DFT results

Sn$_{2}$CdO$_{2}$Br$_{2}$, free-standing 2D crystal by DFT-PBEsol => ionization potential 5.81 eV
B20 MnSi by DFT-HSE06 => density of states within about 0.4 eV of the Fermi level 0.245 states/eV per atom, spin polarisation near the Fermi level -21.90 %, largest spin moment on one atom 2.536 μB [measured: ordered moment = 0.4 μB (B20, for Mn, approximate, low-temperature helical phase)]
triclinic Sr$_{2}$SbSnAs (P$\bar{1}$), neutral Sb monovacancy, vs. pure elements, 30 atoms/cell by BEEF-vdW (remark: doubtful: it includes the strain energy of another functional's geometry) => formation energy 1.28 eV
cubic Sn$_{2}$Cu (Fm$\bar{3}$m) by DFT-r2SCAN => volume 22.1 Å³ per atom
cubic Al$_{2}$Sc$_{6}$N (Fm$\bar{3}$m) by PET-OMAD-S (machine-learned potential) => shear modulus (Hill average) 53.97 GPa, Young's modulus (Hill average) 131.5 GPa, elastic constant C11 131.7 GPa, elastic constant C12 50.91 GPa, elastic constant C44 65.55 GPa, Poisson's ratio (Hill average) 0.218
rhombohedral AuLaS$_{2}$(10$\bar{1}$0) surface (R$\bar{3}$m), 7.7 Å slab by DFT-HSE06 => electron affinity 3.97 eV
cubic AgCo$_{4}$Hf (F$\bar{4}$3m), Rh-on-Co substitution, 1/16 substitution by DFT-PBEsol => density of states within about 0.4 eV of the Fermi level 1.220 states/eV per atom, spin polarisation near the Fermi level -57.09 %, largest spin moment on one atom 1.304 μB
tetragonal AgCaF$_{4}$ (I4$_{1}$/a) by DFT-PBEsol => shear modulus (Hill average) 22.40 GPa, Young's modulus (Hill average) 60.42 GPa, elastic constant C11 132.9 GPa, elastic constant C12 99.92 GPa, elastic constant C13 43.87 GPa, elastic constant C33 57.42 GPa
tetragonal NiRuY$_{2}$ (P4/mmm), La-on-Y substitution, 1/16 substitution by r²SCAN+rVV10+SOC => density of states within about 0.4 eV of the Fermi level 0.445 states/eV per atom
tetragonal SnAg$_{4}$ (I4/m) by DFT-PBEsol => bulk modulus 105 GPa
Ti2Pd5Cu (I4/mmm) by DFT-PBEsol => lattice constant a 5.499 Å, lattice constant c 7.508 Å, density 10.11 g/cm³, mean distance to the nearest neighbour 2.702 Å, mean distance from Ti to its 12 nearest neighbours 2.718 Å
tetragonal ordered Mg$_{0.25}$Cd$_{0.75}$S (P$\bar{4}$m2), Se-on-S substitution (next to 2 Cd and 2 Mg), 1/16 substitution by DFT-HSE06 => calculated widest gap near the Fermi level 2.506 eV, calculated gap between filled and empty levels 2.506 eV
tetragonal CrMn$_{2}$CGe (I4/mcm) by SevenNet-l3i5 (machine-learned potential) => elastic constant C11 302.9 GPa, elastic constant C12 179.3 GPa, elastic constant C13 118.4 GPa, elastic constant C33 235.3 GPa, elastic constant C44 -68.73 GPa
trigonal Zn$_{2}$CaSb$_{2}$ (P$\bar{3}$m1) by DFT-PBEsol => density of states within about 0.2 eV of the Fermi level 0.050 states/eV per atom
Al2BP2As (I-4m2), (100) surface, 9.1 Å film by DFT-PBEsol => surface energy 0.83 J/m²
tetragonal Al$_{4}$NiCoRu$_{2}$ (I4/mmm) by DFT-r2SCAN => lattice constant a 4.165 Å, lattice constant c 11.50 Å, density 7.120 g/cm³, mean distance to the nearest neighbour 2.526 Å, shortest distance between two atoms 2.522 Å
monoclinic ordered Sn$_{0.5}$Ge$_{0.5}$Te (Pm), neutral Te monovacancy (site 4 of 4), vs. pure elements, 32 atoms/cell by DFT (LDA) (remark: doubtful: it includes the strain energy of another functional's geometry) => formation energy 1.95 eV
TaPt2Ni (Pmmn), (100) surface, 8.8 Å film by SG4 (remark: doubtful: it includes the strain energy of another functional's geometry) => surface energy 2.43 J/m²
Ni2P2O7 (C2/m), (110) surface, 5.0 Å film by r²SCAN+rVV10 (remark: not the ground state; doubtful: it includes the strain energy of another functional's geometry) => surface energy 0.91 J/m²
tetragonal CaRb$_{2}$Cl$_{2}$I$_{2}$ (I4/mmm) by HSEsol => calculated band gap 5.02 eV
hexagonal AuCaSb(11$\bar{2}$0) surface (P6$_{3}$mc), 4.6 Å slab by DFT-PBEsol => electron affinity 3.40 eV
hexagonal Al$_{3}$IrNb$_{2}$(10$\bar{1}$0) surface (P6$_{3}$/mmc), 8.9 Å slab by DFT-PBEsol => surface energy 2.00 J/m²
SrAuBiSe3 (P21/m), (110) surface, 10.8 Å film by DFT-r2SCAN => electron affinity 4.02 eV
tetragonal Pt$_{2}$BaAs(110) surface (I$\bar{4}$2d), 5.5 Å slab by DFT-PBEsol => surface energy 0.94 J/m²